{"formula": "HF/h-BN (single molecule, free-standing monolayer, vacancy of one N and its three neighbours, 6 rim atoms replaced by O)", "xc": "RPBE-D3(0) on r2SCAN+rVV10 geometries", "remark": "r2SCAN+rVV10 missed its lab check on the few such cases measured; partly strain, at r2SCAN+rVV10's lattice constant", "energy relative to the free gas (at the transition state for passing through) [eV]": 0.395, "barrier to pass through the sheet from its physisorption well [eV]": 0.79}
{"formula": "one O2 molecule on free-standing pristine graphene", "xc": "RPBE-D3(0) on r2SCAN+rVV10 geometries", "remark": "r2SCAN+rVV10 missed its lab check on the few such cases measured; bonds of the sheet break open; one such state, which may not be the lowest", "energy relative to the free gas (dissociated and chemisorbed) [eV]": 0.28}